First-principles data

[r2SCAN meta-GGA] FeCrGe (No. 164): computed band gap E_g = 0.0 eV
[r2SCAN meta-GGA] Ta4CSe5 (C2/m): computed band gap E_g = 0.0 eV
[r2SCAN meta-GGA] YCu6Zn6 (Immm): computed band gap E_g = 0.0 eV
[HSE06 hybrid DFT] ZrMgNa₂Se₄ (No. 10): computed band gap E_g = 1.5 eV